Relaxed structures from a DFT study of interstitial Zn at the P core of the Lomer edge dislocation in GaP (F-43m)

They can include metastable forms and reference structures, such as a clean host or a free molecule. Learned potentials proposed many of the starting structures, and made any amorphous part.

The defect in the dipole's cell (Ga280P280Zn, charge -3, net moment 1 μB), relaxed in r2SCAN:
561
Lattice="19.1433 -19.3605 -1.9294 19.1434 19.3605 1.9258 0 0 15.4207" pbc="T T T"
Ga 19.214 -17.288 0.003
P 21.222 -15.91 0.002
P 17.44 -15.817 0.012
Ga 19.67 -11.764 0.002
Ga 23.499 -11.81 -0.003
Ga 15.906 -11.69 0.004
Ga 12.142 -11.541 0.004
P 25.486 -10.47 -0.009
P 21.599 -10.388 -0.001
P 10.206 -10.279 0.004
P 14.07 -10.282 0.003
P 17.816 -10.35 0.002
Ga 8.294 -6.433 0.003
Ga 12.113 -6.433 0.002
Ga 15.861 -6.327 0.001
Ga 19.576 -6.235 -0.002
Ga 23.428 -6.227 -0.011
Ga 27.344 -6.166 -0.03
Ga 31.274 -6.116 0.003
P 10.204 -5.175 0.002
P 6.462 -5.038 0.003
P 13.945 -5.038 0.002
P 17.637 -4.852 0.002
P 21.438 -4.839 0.001
P 25.303 -4.796 0.002
P 33.345 -4.769 0.008
P 29.266 -4.728 -0.029
Ga 9.001 -1.2 0.001
Ga 11.419 -1.2 0.002
Ga 5.35 -0.794 0.002
Ga 15.075 -0.793 0
Ga 1.518 -0.708 0.002
Ga 18.918 -0.713 -0.001
Ga 22.79 -0.672 -0.006
Ga 35.955 -0.656 -0.003
Ga 26.674 -0.629 0.027
P 18.857 -18.63 1.933
Ga 17.624 -14.477 1.943
Ga 21.418 -14.547 1.932
P 23.421 -13.201 1.929
P 19.575 -13.119 1.936
P 15.837 -13.009 1.934
Ga 10.204 -8.989 1.93
Ga 14.062 -8.99 1.93
Ga 17.818 -9.011 1.931
Ga 21.598 -9.001 1.928
Ga 25.478 -9.036 1.919
Ga 29.336 -9.027 1.919
P 8.272 -7.723 1.931
P 12.136 -7.722 1.93
P 15.937 -7.642 1.93
P 19.678 -7.603 1.929
P 23.518 -7.623 1.927
P 27.389 -7.59 1.915
Ga 10.205 -3.895 1.93
Ga 6.589 -3.731 1.931
Ga 13.823 -3.731 1.93
Ga 17.419 -3.494 1.929
Ga 21.18 -3.464 1.928
Ga 24.989 -3.399 1.932
Ga 33.64 -3.377 1.934
Ga 29.038 -3.298 1.907
P 8.457 -2.438 1.93
P 11.955 -2.44 1.93
P 4.948 -2.132 1.931
P 15.464 -2.132 1.929
P 19.211 -2.064 1.93
P 22.986 -2.035 1.926
P 26.817 -2.001 1.936
P 35.692 -2.02 1.929
P 32.124 -1.628 1.94
Ga 29.808 -0.99 1.923
Ga 7.879 1.833 1.929
Ga 12.547 1.832 1.929
Ga 3.919 2.019 1.931
Ga 16.512 2.016 1.929
Ga 20.368 2.061 1.929
Ga 24.139 2.123 1.931
Ga 34.626 2.19 1.938
Ga 27.719 2.49 1.934
Ga 31.015 2.489 1.924
P 10.212 2.987 1.928
P 6.015 3.333 1.929
P 14.412 3.332 1.929
P 18.356 3.443 1.93
P 22.169 3.5 1.935
P 25.777 3.726 1.933
P 32.944 3.744 1.933
P 29.365 4.055 1.927
Ga 8.271 7.418 1.924
Ga 12.141 7.421 1.925
Ga 16.055 7.556 1.927
Ga 19.892 7.586 1.93
Ga 23.65 7.667 1.931
Ga 27.414 7.819 1.93
P 10.204 8.878 1.923
P 14.063 8.901 1.924
P 17.959 8.97 1.93
P 21.74 9.009 1.93
P 25.484 9.076 1.93
Ga 23.688 13.034 1.929
Ga 19.965 13.131 1.928
Ga 16.095 13.156 1.929
P 18.102 14.531 1.934
P 21.91 14.51 1.93
Ga 27.375 -6.15 3.85
Ga 31.245 -6.099 3.82
P 33.341 -4.768 3.85
P 29.269 -4.714 3.833
Ga 26.671 -0.623 3.85
P 30.488 1.184 3.823
Ga 14.059 10.343 3.849
P 12.132 11.787 3.846
Ga 19.203 -17.29 3.866
P 21.215 -15.913 3.86
P 17.434 -15.814 3.883
Ga 19.671 -11.762 3.864
Ga 23.501 -11.805 3.857
Ga 15.906 -11.688 3.862
Ga 12.141 -11.538 3.855
P 25.489 -10.462 3.854
P 21.6 -10.385 3.86
P 10.204 -10.278 3.858
P 14.07 -10.281 3.858
P 17.816 -10.348 3.86
Ga 8.294 -6.433 3.859
Ga 12.113 -6.433 3.858
Ga 15.86 -6.327 3.859
Ga 19.576 -6.234 3.859
Ga 23.435 -6.221 3.863
P 10.204 -5.175 3.858
P 6.462 -5.038 3.859
P 13.945 -5.038 3.859
P 17.637 -4.852 3.857
P 21.438 -4.838 3.854
P 25.309 -4.795 3.852
Ga 9.001 -1.201 3.859
Ga 11.418 -1.201 3.859
Ga 5.351 -0.794 3.86
Ga 15.073 -0.794 3.858
Ga 1.52 -0.709 3.863
Ga 18.915 -0.713 3.861
Ga 22.784 -0.67 3.859
Ga 35.958 -0.657 3.864
Ga 32.245 -0.461 3.945
P 7.446 0.514 3.858
P 12.976 0.513 3.857
P 3.561 0.673 3.861
P 16.869 0.669 3.859
P 20.731 0.719 3.86
P 24.594 0.802 3.861
P 34.246 0.914 3.914
P 28.225 1.207 3.869
Ga 10.21 4.458 3.856
Ga 6.168 4.718 3.858
Ga 14.254 4.718 3.857
Ga 18.148 4.809 3.858
Ga 21.957 4.851 3.862
Ga 25.662 5.053 3.855
Ga 33.045 5.061 3.862
Ga 29.353 5.309 3.851
P 8.255 5.973 3.855
P 12.164 5.974 3.855
P 16.142 6.161 3.857
P 20.001 6.224 3.861
P 23.725 6.343 3.857
P 27.425 6.535 3.854
P 31.279 6.54 3.856
Ga 21.733 10.35 3.857
Ga 17.95 10.363 3.857
Ga 25.49 10.369 3.857
P 16.024 11.748 3.857
P 23.614 11.719 3.857
P 19.87 11.76 3.857
Ga 18.359 15.912 3.859
Ga 22.132 15.867 3.858
P 20.343 17.303 3.858
Zn 29.308 -3.237 5.711
P 31.617 -1.891 5.736
Ga 31.002 2.508 5.74
P 18.808 -18.642 5.786
Ga 17.617 -14.48 5.808
Ga 21.412 -14.549 5.788
P 23.417 -13.204 5.784
P 19.569 -13.121 5.796
P 15.835 -13.005 5.792
Ga 10.203 -8.988 5.786
Ga 14.06 -8.989 5.786
Ga 17.818 -9.009 5.788
Ga 21.601 -8.998 5.788
Ga 25.484 -9.034 5.79
Ga 29.343 -9.015 5.777
P 8.271 -7.723 5.787
P 12.135 -7.722 5.786
P 15.937 -7.641 5.787
P 19.68 -7.603 5.787
P 23.522 -7.625 5.788
P 27.392 -7.584 5.787
Ga 10.207 -3.894 5.786
Ga 6.58 -3.729 5.787
Ga 13.834 -3.728 5.786
Ga 17.454 -3.491 5.784
Ga 21.268 -3.457 5.779
Ga 25.214 -3.367 5.768
Ga 33.482 -3.344 5.772
P 8.453 -2.44 5.786
P 11.961 -2.441 5.787
P 4.931 -2.135 5.786
P 15.485 -2.135 5.784
P 19.264 -2.069 5.784
P 23.115 -2.041 5.778
P 35.595 -2.029 5.778
P 27.108 -1.936 5.763
Ga 7.876 1.832 5.786
Ga 12.548 1.832 5.785
Ga 3.912 2.018 5.79
Ga 16.513 2.015 5.787
Ga 20.369 2.061 5.787
Ga 24.145 2.12 5.788
Ga 34.619 2.193 5.841
Ga 27.699 2.518 5.77
P 10.211 2.986 5.784
P 6.011 3.332 5.786
P 14.413 3.331 5.785
P 18.357 3.443 5.786
P 22.17 3.498 5.792
P 25.76 3.746 5.79
P 32.94 3.752 5.794
P 29.355 4.075 5.782
Ga 8.272 7.424 5.783
Ga 12.139 7.427 5.782
Ga 16.052 7.561 5.784
Ga 19.89 7.588 5.788
Ga 23.649 7.667 5.784
Ga 27.413 7.818 5.78
P 10.204 8.886 5.781
P 14.06 8.909 5.781
P 17.958 8.973 5.786
P 21.739 9.01 5.785
P 25.484 9.076 5.784
Ga 23.689 13.034 5.786
Ga 19.965 13.131 5.786
Ga 16.09 13.161 5.785
P 18.102 14.531 5.782
P 21.911 14.509 5.785
Ga 19.18 -17.299 7.714
P 17.385 -15.855 7.719
P 21.197 -15.921 7.711
Ga 19.675 -11.756 7.715
Ga 23.5 -11.81 7.712
Ga 15.904 -11.683 7.717
Ga 12.139 -11.532 7.716
P 25.489 -10.473 7.71
P 21.604 -10.384 7.714
P 10.202 -10.274 7.715
P 14.069 -10.277 7.715
P 17.817 -10.346 7.716
Ga 8.294 -6.432 7.715
Ga 12.116 -6.431 7.714
Ga 15.868 -6.324 7.714
Ga 19.592 -6.228 7.712
Ga 23.461 -6.208 7.708
Ga 27.412 -6.114 7.703
Ga 31.285 -6.106 7.702
P 10.205 -5.174 7.714
P 6.461 -5.038 7.714
P 13.95 -5.038 7.714
P 17.65 -4.851 7.712
P 21.463 -4.835 7.709
P 25.356 -4.778 7.699
P 33.343 -4.768 7.698
P 29.351 -4.652 7.667
Ga 8.998 -1.2 7.713
Ga 11.418 -1.199 7.714
Ga 5.333 -0.796 7.714
Ga 15.085 -0.795 7.712
Ga 1.48 -0.714 7.715
Ga 18.938 -0.718 7.712
Ga 22.825 -0.678 7.705
Ga 35.879 -0.666 7.707
Ga 26.762 -0.611 7.679
Ga 31.946 -0.604 7.678
P 7.436 0.511 7.712
P 12.983 0.51 7.712
P 3.536 0.666 7.714
P 16.883 0.665 7.712
P 20.756 0.712 7.712
P 24.637 0.788 7.713
P 34.08 0.81 7.718
P 28.235 1.256 7.712
P 30.477 1.265 7.705
Ga 10.21 4.457 7.711
Ga 6.165 4.717 7.713
Ga 14.255 4.718 7.712
Ga 18.149 4.809 7.713
Ga 21.961 4.849 7.718
Ga 25.658 5.063 7.713
Ga 33.039 5.071 7.714
Ga 29.351 5.327 7.702
P 8.254 5.971 7.71
P 12.164 5.973 7.709
P 16.143 6.16 7.71
P 20.004 6.222 7.716
P 23.721 6.349 7.715
P 27.419 6.545 7.712
P 31.278 6.551 7.714
Ga 14.052 10.354 7.706
Ga 17.947 10.365 7.713
Ga 21.732 10.35 7.713
Ga 25.491 10.368 7.712
P 23.614 11.718 7.713
P 12.131 11.813 7.695
P 16.024 11.75 7.711
P 19.87 11.76 7.714
Ga 18.29 15.908 7.71
Ga 22.104 15.869 7.713
P 20.298 17.296 7.711
P 18.802 -18.645 9.641
Ga 21.41 -14.553 9.636
Ga 17.617 -14.481 9.625
P 23.414 -13.211 9.634
P 19.569 -13.123 9.633
P 15.833 -13.009 9.64
Ga 10.204 -8.987 9.644
Ga 14.063 -8.987 9.644
Ga 17.822 -9.007 9.642
Ga 21.607 -8.995 9.638
Ga 25.489 -9.03 9.629
Ga 29.351 -9.026 9.631
P 8.272 -7.722 9.643
P 12.136 -7.721 9.643
P 15.941 -7.64 9.642
P 19.686 -7.599 9.639
P 23.533 -7.617 9.635
P 27.409 -7.577 9.622
Ga 10.206 -3.893 9.641
Ga 6.577 -3.728 9.641
Ga 13.837 -3.727 9.641
Ga 17.464 -3.491 9.639
Ga 21.287 -3.458 9.637
Ga 25.233 -3.385 9.63
Ga 33.465 -3.378 9.632
Ga 29.351 -3.288 9.614
P 8.451 -2.44 9.64
P 11.962 -2.44 9.641
P 4.923 -2.136 9.641
P 15.492 -2.136 9.639
P 19.279 -2.071 9.639
P 23.141 -2.041 9.635
P 35.56 -2.033 9.637
P 27.15 -1.944 9.631
P 31.551 -1.935 9.633
Ga 7.869 1.83 9.639
Ga 12.551 1.83 9.639
Ga 3.898 2.012 9.641
Ga 16.52 2.012 9.639
Ga 20.379 2.056 9.639
Ga 24.162 2.105 9.641
Ga 34.546 2.118 9.646
Ga 27.708 2.534 9.634
Ga 30.999 2.537 9.632
P 10.21 2.984 9.637
P 6.002 3.328 9.639
P 14.417 3.33 9.639
P 18.363 3.44 9.639
P 22.182 3.491 9.645
P 25.762 3.744 9.641
P 32.941 3.753 9.643
P 29.352 4.094 9.639
Ga 8.276 7.42 9.636
Ga 12.142 7.424 9.636
Ga 16.054 7.559 9.636
Ga 19.889 7.589 9.641
Ga 23.646 7.672 9.642
Ga 27.412 7.822 9.641
P 10.208 8.884 9.632
P 14.063 8.905 9.631
P 17.958 8.973 9.64
P 21.737 9.012 9.641
P 25.483 9.078 9.641
Ga 23.687 13.035 9.641
Ga 19.962 13.133 9.641
Ga 16.093 13.16 9.637
P 18.094 14.53 9.639
P 21.906 14.509 9.64
P 17.43 -15.817 11.548
Ga 19.199 -17.293 11.561
P 21.212 -15.916 11.564
Ga 19.668 -11.766 11.564
Ga 23.497 -11.813 11.558
Ga 15.905 -11.689 11.568
Ga 12.141 -11.538 11.574
P 25.486 -10.475 11.551
P 21.599 -10.39 11.561
P 10.204 -10.278 11.571
P 14.07 -10.282 11.57
P 17.816 -10.35 11.567
Ga 8.294 -6.431 11.57
Ga 12.116 -6.43 11.569
Ga 15.869 -6.323 11.569
Ga 19.592 -6.229 11.566
Ga 23.456 -6.214 11.563
Ga 27.382 -6.15 11.551
Ga 31.311 -6.14 11.554
P 10.205 -5.174 11.569
P 6.46 -5.037 11.569
P 13.951 -5.037 11.568
P 17.651 -4.85 11.568
P 21.464 -4.835 11.566
P 25.354 -4.784 11.563
P 33.343 -4.775 11.567
P 29.346 -4.698 11.558
Ga 8.998 -1.199 11.567
Ga 11.418 -1.199 11.568
Ga 5.331 -0.796 11.568
Ga 15.086 -0.796 11.566
Ga 1.476 -0.716 11.571
Ga 18.941 -0.719 11.567
Ga 22.829 -0.681 11.564
Ga 35.871 -0.671 11.568
Ga 26.785 -0.61 11.572
Ga 31.916 -0.607 11.581
P 7.434 0.51 11.567
P 12.983 0.51 11.566
P 3.533 0.665 11.569
P 16.886 0.664 11.567
P 20.76 0.711 11.566
P 24.647 0.779 11.571
P 34.066 0.8 11.576
P 28.235 1.264 11.566
P 30.475 1.273 11.569
Ga 10.211 4.455 11.563
Ga 6.165 4.715 11.564
Ga 14.256 4.717 11.565
Ga 18.149 4.809 11.565
Ga 21.958 4.849 11.567
Ga 25.658 5.063 11.568
Ga 33.036 5.067 11.573
Ga 29.351 5.324 11.579
P 8.255 5.968 11.562
P 12.165 5.972 11.563
P 16.143 6.16 11.564
P 20.003 6.223 11.567
P 23.72 6.348 11.567
P 27.42 6.543 11.569
P 31.277 6.55 11.568
Ga 14.065 10.338 11.56
Ga 17.95 10.364 11.568
Ga 21.732 10.351 11.57
Ga 25.49 10.37 11.57
P 16.025 11.748 11.565
P 23.614 11.719 11.569
P 12.146 11.79 11.554
P 19.87 11.761 11.569
Ga 18.268 15.908 11.567
Ga 22.093 15.87 11.568
P 20.28 17.293 11.568
P 18.854 -18.632 13.494
Ga 21.416 -14.55 13.492
Ga 17.617 -14.484 13.492
P 23.418 -13.205 13.489
P 19.57 -13.125 13.493
P 15.835 -13.011 13.497
Ga 10.204 -8.989 13.497
Ga 14.062 -8.99 13.496
Ga 17.817 -9.012 13.494
Ga 21.596 -9.005 13.488
Ga 25.473 -9.048 13.475
Ga 29.342 -9.03 13.486
P 8.272 -7.723 13.497
P 12.136 -7.722 13.496
P 15.938 -7.642 13.495
P 19.679 -7.604 13.491
P 23.518 -7.63 13.483
P 27.384 -7.602 13.468
Ga 10.206 -3.893 13.496
Ga 6.578 -3.728 13.496
Ga 13.835 -3.727 13.495
Ga 17.457 -3.491 13.495
Ga 21.274 -3.459 13.494
Ga 25.21 -3.389 13.502
Ga 33.476 -3.367 13.5
Ga 29.329 -3.256 13.492
P 8.452 -2.439 13.495
P 11.961 -2.44 13.495
P 4.927 -2.134 13.497
P 15.487 -2.135 13.495
P 19.269 -2.069 13.497
P 23.126 -2.043 13.49
P 35.576 -2.03 13.499
P 27.121 -1.944 13.514
P 31.589 -1.907 13.545
Ga 7.875 1.831 13.492
Ga 12.549 1.831 13.492
Ga 3.911 2.016 13.493
Ga 16.515 2.014 13.492
Ga 20.371 2.06 13.491
Ga 24.15 2.116 13.495
Ga 34.615 2.188 13.453
Ga 27.696 2.518 13.513
Ga 30.998 2.497 13.544
P 10.211 2.984 13.491
P 6.01 3.33 13.492
P 14.415 3.33 13.492
P 18.359 3.442 13.492
P 22.173 3.495 13.492
P 25.759 3.746 13.493
P 32.935 3.746 13.493
P 29.357 4.071 13.499
Ga 8.274 7.417 13.489
Ga 12.143 7.421 13.49
Ga 16.056 7.557 13.492
Ga 19.892 7.586 13.496
Ga 23.651 7.666 13.498
Ga 27.413 7.818 13.499
P 10.208 8.88 13.488
P 14.064 8.903 13.49
P 17.96 8.971 13.495
P 21.741 9.008 13.496
P 25.484 9.076 13.497
Ga 23.686 13.037 13.495
Ga 19.961 13.133 13.495
Ga 16.097 13.154 13.493
P 18.091 14.53 13.496
P 21.904 14.51 13.496
Ga 32.249 -0.468 15.352
P 7.445 0.514 15.422
P 12.978 0.513 15.421
P 3.56 0.673 15.424
P 16.871 0.67 15.421
P 20.736 0.718 15.419
P 24.6 0.8 15.423
P 34.253 0.922 15.387
P 28.217 1.208 15.416
Ga 10.211 4.455 15.418
Ga 6.166 4.716 15.42
Ga 14.256 4.716 15.42
Ga 18.151 4.807 15.421
Ga 21.963 4.847 15.423
Ga 25.665 5.051 15.429
Ga 33.044 5.058 15.422
Ga 29.353 5.31 15.427
P 8.255 5.969 15.417
P 12.165 5.971 15.418
P 16.145 6.158 15.42
P 20.005 6.22 15.423
P 23.728 6.341 15.426
P 27.425 6.536 15.426
P 31.279 6.539 15.424
Ga 14.062 10.341 15.419
Ga 21.733 10.349 15.422
Ga 17.951 10.362 15.423
Ga 25.49 10.369 15.423
P 16.025 11.747 15.422
P 23.614 11.718 15.422
P 12.137 11.795 15.421
P 19.871 11.759 15.421
Ga 18.279 15.908 15.425
Ga 22.099 15.87 15.424
P 20.289 17.296 15.427
P 30.481 1.163 15.455
